Computed values

Formula  Symmetry  Method  Result
CsTi3Si2O(PO4)6  C2/c  r²SCAN+U  electron density of states mass 12 m_e; effective density of conduction states at 300 K 1.1e+21 per cm³; distance to the next conduction band of its spin 0.00 eV; distance to the conduction bottom of the other spin 0.02 eV; hole density of states mass 12 m_e; effective density of valence states at 300 K 1.1e+21 per cm³
LiMoF₆  C2/m, no. 12  r²SCAN+U  electron density of states mass 14 m_e; effective density of conduction states at 300 K 1.4e+21 per cm³; distance to the next conduction band of its spin 0.00 eV; distance to the conduction bottom of the other spin 0.54 eV; hole mass 26 m_e; hole density of states mass 20 m_e
C₁₈H₁₇FN₂O  P1̄, no. 2  r²SCAN+rVV10  electron density of states mass 6.6 m_e; effective density of conduction states at 300 K 4.3e+20 per cm³; distance to the next conduction band 0.07 eV; hole mass 16 m_e; hole density of states mass 8.6 m_e; effective density of valence states at 300 K 6.3e+20 per cm³
C₁₅H₈Br₂N₂  P1̄, no. 2  r²SCAN+rVV10  electron density of states mass 7.8 m_e; effective density of conduction states at 300 K 5.5e+20 per cm³; distance to the next conduction band 0.11 eV; hole mass 6.2 m_e; hole density of states mass 5.4 m_e; effective density of valence states at 300 K 3.2e+20 per cm³
Cu₂VO₄(OH)  P2₁2₁2₁, no. 19  r2SCAN meta-GGA  electron density of states mass 11 m_e; effective density of conduction states at 300 K 9.1e+20 per cm³; distance to the next conduction band of its spin 0.00 eV; hole mass 23 m_e; hole density of states mass 10 m_e; effective density of valence states at 300 K 7.9e+20 per cm³
LiInNpCl₆  P3̄1c, no. 163  r²SCAN+rVV10  electron density of states mass 16 m_e; effective density of conduction states at 300 K 1.6e+21 per cm³; distance to the next conduction band of its spin 0.00 eV; distance to the conduction bottom of the other spin 0.54 eV; hole mass 1.4 m_e; hole density of states mass 1.0 m_e
KMgP  P4/nmm, no. 129  r2SCAN meta-GGA  electron density of states mass 0.24 m_e; effective density of conduction states at 300 K 3e+18 per cm³; distance to the next conduction band 0.19 eV; hole mass 0.96 m_e; hole density of states mass 3.3 m_e; effective density of valence states at 300 K 1.5e+20 per cm³
CuMgRhF₆  P4₂nm, no. 102  r2SCAN meta-GGA  electron density of states mass 4.4 m_e; effective density of conduction states at 300 K 2.3e+20 per cm³; distance to the next conduction band 0.00 eV; distance to the next valence band 0.00 eV
CsNaIrCl6  P312  r²SCAN+rVV10  electron density of states mass 11 m_e; effective density of conduction states at 300 K 9.4e+20 per cm³; distance to the next conduction band of its spin 2.24 eV; hole mass 9.9 m_e; hole density of states mass 9.9 m_e; effective density of valence states at 300 K 7.9e+20 per cm³
SrZn₂As₂  Pnma, no. 62  r2SCAN meta-GGA  electron density of states mass 0.47 m_e; effective density of conduction states at 300 K 8e+18 per cm³; distance to the next conduction band 0.25 eV; hole mass 0.68 m_e; hole density of states mass 1.1 m_e; effective density of valence states at 300 K 2.9e+19 per cm³
Na₂PdPtO₄  P2/m, no. 10  r2SCAN meta-GGA  electron density of states mass 3.0 m_e; effective density of conduction states at 300 K 1.3e+20 per cm³; distance to the next conduction band 0.95 eV; hole mass 3.7 m_e; hole density of states mass 5.5 m_e; effective density of valence states at 300 K 3.3e+20 per cm³
Li₄MgReO₆  C2, no. 5  r2SCAN meta-GGA  electron density of states mass 7.4 m_e; effective density of conduction states at 300 K 5e+20 per cm³; distance to the next conduction band of its spin 0.11 eV; hole mass 11 m_e; hole density of states mass 14 m_e; effective density of valence states at 300 K 1.3e+21 per cm³
Rb₃Mg₂US₆  C2/m, no. 12  r²SCAN+rVV10  electron density of states mass 5.6 m_e; effective density of conduction states at 300 K 3.3e+20 per cm³; distance to the next conduction band of its spin 0.01 eV; distance to the conduction bottom of the other spin 0.37 eV; hole density of states mass 24 m_e; effective density of valence states at 300 K 2.9e+21 per cm³
Ti₂VO₃(PO₄)  P1, no. 1  r²SCAN+U  electron density of states mass 9.7 m_e; effective density of conduction states at 300 K 7.5e+20 per cm³; distance to the next conduction band of its spin 0.01 eV; hole density of states mass 30 m_e; effective density of valence states at 300 K 4.1e+21 per cm³; distance to the next valence band of its spin 0.25 eV
NaMoSbO₅  P2₁/c, no. 14  r2SCAN meta-GGA  electron density of states mass 7.7 m_e; effective density of conduction states at 300 K 5.4e+20 per cm³; distance to the next conduction band 0.00 eV; hole mass 6.7 m_e; hole density of states mass 7.1 m_e; effective density of valence states at 300 K 4.7e+20 per cm³
Na₃Pb₂NpS₆  C2/m, no. 12  r2SCAN meta-GGA  electron density of states mass 5.6 m_e; effective density of conduction states at 300 K 3.3e+20 per cm³; distance to the next conduction band of its spin 0.03 eV; hole mass 1.7 m_e; hole density of states mass 3.1 m_e; effective density of valence states at 300 K 1.4e+20 per cm³
La₂FeAlO₆  R3̄, no. 148  r²SCAN+U  electron density of states mass 5.4 m_e; effective density of conduction states at 300 K 3.1e+20 per cm³; distance to the next conduction band of its spin 0.10 eV; hole mass 3.2 m_e; hole density of states mass 6.4 m_e; effective density of valence states at 300 K 4e+20 per cm³
CaGeTe₂  R3̄m, no. 166  r²SCAN+rVV10  electron density of states mass 1.1 m_e; effective density of conduction states at 300 K 2.7e+19 per cm³; distance to the next conduction band 0.00 eV; hole mass 0.82 m_e; hole density of states mass 1.0 m_e; effective density of valence states at 300 K 2.5e+19 per cm³
AgVS₂  C2/m, no. 12  r2SCAN meta-GGA  electron density of states mass 4.8 m_e; effective density of conduction states at 300 K 2.6e+20 per cm³; distance to the next conduction band of its spin 0.04 eV; hole mass 1.4 m_e; hole density of states mass 1.7 m_e; effective density of valence states at 300 K 5.4e+19 per cm³
Cu₂GaAlTe₄  I4̄2m, no. 121  r²SCAN+rVV10  electron density of states mass 0.33 m_e; effective density of conduction states at 300 K 4.8e+18 per cm³; distance to the next conduction band 1.33 eV; hole mass 0.44 m_e; hole density of states mass 1.0 m_e; effective density of valence states at 300 K 2.6e+19 per cm³
Ra₂BiScO₆  Fm3̄m, no. 225  r2SCAN meta-GGA  electron density of states mass 1.3 m_e; effective density of conduction states at 300 K 3.6e+19 per cm³; distance to the next conduction band 3.07 eV; hole mass 2.2 m_e; hole density of states mass 9.4 m_e; effective density of valence states at 300 K 7.2e+20 per cm³
LiCaPuO₅  C2/c, no. 15  r2SCAN meta-GGA  electron density of states mass 7.8 m_e; effective density of conduction states at 300 K 5.4e+20 per cm³; distance to the next conduction band of its spin 0.04 eV; hole mass 3.3 m_e; hole density of states mass 3.6 m_e; effective density of valence states at 300 K 1.7e+20 per cm³
Ba₂Co₂AlF₁₁  P3₂, no. 145  r²SCAN+U  electron density of states mass 29 m_e; effective density of conduction states at 300 K 3.9e+21 per cm³; distance to the next conduction band of its spin 0.01 eV; distance to the conduction bottom of the other spin 0.00 eV; hole density of states mass 25 m_e; effective density of valence states at 300 K 3.1e+21 per cm³
Cs₂WO₄  C2/m, no. 12  r2SCAN meta-GGA  electron density of states mass 0.52 m_e; effective density of conduction states at 300 K 9.3e+18 per cm³; distance to the next conduction band 0.27 eV; hole mass 16 m_e; hole density of states mass 16 m_e; effective density of valence states at 300 K 1.6e+21 per cm³
Li₃Rh₂NpSe₆  C2/m, no. 12  r2SCAN meta-GGA  electron density of states mass 2.4 m_e; effective density of conduction states at 300 K 9.1e+19 per cm³; distance to the next conduction band of its spin 0.01 eV; hole mass 3.0 m_e; hole density of states mass 5.2 m_e; effective density of valence states at 300 K 3e+20 per cm³
Li₂LaYTe₄  P2/m, no. 10  r²SCAN+rVV10  electron density of states mass 0.73 m_e; effective density of conduction states at 300 K 1.6e+19 per cm³; distance to the next conduction band 0.05 eV; hole mass 0.64 m_e; hole density of states mass 1.5 m_e; effective density of valence states at 300 K 4.6e+19 per cm³
BeSb₂  C2/c, no. 15  r²SCAN+rVV10  electron density of states mass 1.1 m_e; effective density of conduction states at 300 K 2.7e+19 per cm³; distance to the next conduction band 0.06 eV; hole mass 0.23 m_e; hole density of states mass 0.53 m_e; effective density of valence states at 300 K 9.6e+18 per cm³
Y₄Ga₂O₉  Pbcn, no. 60  r2SCAN meta-GGA  electron density of states mass 0.45 m_e; effective density of conduction states at 300 K 7.5e+18 per cm³; distance to the next conduction band 0.72 eV; hole mass 4.3 m_e; hole density of states mass 8.3 m_e; effective density of valence states at 300 K 6e+20 per cm³
ordered Cs₀.₅Rb₀.₅O₂  C2/m, no. 12  r2SCAN meta-GGA  electron density of states mass 2.0 m_e; effective density of conduction states at 300 K 7.2e+19 per cm³; distance to the next conduction band of its spin 0.21 eV; distance to the conduction bottom of the other spin 3.63 eV; hole mass 4.7 m_e; hole density of states mass 3.5 m_e
SrIn₂UCl₈  Pmmm, no. 47  r²SCAN+rVV10  electron density of states mass 5.8 m_e; effective density of conduction states at 300 K 3.5e+20 per cm³; distance to the next conduction band of its spin 0.00 eV; distance to the conduction bottom of the other spin 1.06 eV; hole mass 1.6 m_e; hole density of states mass 2.2 m_e
Sr2Co2O5  C2  r²SCAN+U  electron density of states mass 22 m_e; effective density of conduction states at 300 K 2.5e+21 per cm³; distance to the next conduction band of its spin 0.05 eV; hole mass 3.2 m_e; hole density of states mass 4.4 m_e; effective density of valence states at 300 K 2.3e+20 per cm³
Sm4N2S3  C2/m  r2SCAN meta-GGA  electron density of states mass 2.0 m_e; effective density of conduction states at 300 K 7.3e+19 per cm³; distance to the next conduction band 1.07 eV; hole mass 0.83 m_e; hole density of states mass 1.2 m_e; effective density of valence states at 300 K 3.2e+19 per cm³